[r²SCAN] titanium vanadium oxide Ti3VO6 [R-3]: shear modulus = 86 GPa, Young's modulus of elasticity = 228 GPa
[the study of doping limits (r²SCAN, against HSE06's band edges)] titanium iridium phosphide TiIrP [F-43m]: p-type doping limit relative to the valence band maximum = -0.14 eV, n-type Fermi-level pinning position below the conduction band edge = 0.14 eV
[r²SCAN] Cd15SnGe16N32 [P1], temperature: 300, carriers: holes, doping: 19: hole mobility μ_h at 300 K along the second-highest-mobility axis (AMSET) = 3 cm2/V·s, fraction of hole scattering due to polar phonons in the pure crystal at 300 K = 37 %, Fröhlich scattering rate for holes in the pristine material at 300 K = 46.8 per ps, AMSET carrier mobility at a p-type doping level of 10¹⁹ cm⁻³ and T = 300 K = 3 cm2/V·s, σ (p = 10¹⁹ cm⁻³, 300 K, AMSET) = 5 S/cm, maximum p-type power factor along the best axis at 300 K from AMSET = 14.9 μW/(cm K²)
[r²SCAN] ZnGe(BO3)2 [R-3], (10-14) slab: surface energy σ = 0.89 J/m^2
[r²SCAN] Ca24Sn4O31S [P4mm], (001) surface: surface energy σ = 0.71 J/m^2
[HSE06] CuAlSiSe4 [I-4]: calculated smallest direct band-gap energy E_g,dir = 3.18 eV, calculated band-gap energy (incl. SOC) = 3.07 eV
[HSE06] LaTa2VO9 [P21]: calculated smallest direct band-gap energy E_g,dir = 3.81 eV
[r²SCAN] Ti4AlPbC2 [P63/mmc]: shear modulus = 93 GPa, Young's modulus of elasticity = 228 GPa